DFT results

| formula | space group | case | theory | remark | result |
|---|---|---|---|---|---|
| PdPtCu2O4 | P2/m | -3% uniaxial strain along [001] | DFT (r2SCAN) | doubtful | reflectance at 589 nm 67.83 %; refractive index at 589 nm 1.270; extinction coefficient at 589 nm 3.263 |
| VW3O8 | Pmmm | - | DFT (r2SCAN) | - | energy of formation -2.18 eV per atom |
| Sn$_2$ZrPbO$_6$ | P4mm, tetragonal | - | hybrid DFT (HSE06) | - | mean electron mass 0.34 electron masses |
| RbKC$_2$O$_2$ | Cmcm, orthorhombic | -3% uniaxial strain along [010] | DD-r²SCANH | - | computed band gap 5.22 eV |
| TiVPb$_2$S$_8$ | P$\bar{3}$m1, trigonal | - | r²SCAN+D3(BJ) | - | volume 21.4 Å³ per atom |
| Ca$_4$Mg$_4$Si$_3$Ge | I4mm, tetragonal | +1.5% biaxial strain in the (001) plane | PET-MAD-S 1.6 (machine-learned potential) | - | volume 23.8 Å³ per atom |
| Ni4BGe | P4/mmm | on the lattice of Ni4BSi | PET-OMat-S (machine-learned potential) | - | elastic constant C44 27.05 GPa; Poisson's ratio (Hill average) 0.401; longitudinal speed of sound in a polycrystal 6.005 km/s; transverse speed of sound in a polycrystal 2.445 km/s; elastic Debye temperature 371.4 K |
| Ta2PtSiGe | I4/m | - | r²SCAN+SOC | - | energy of formation -0.35 eV per atom |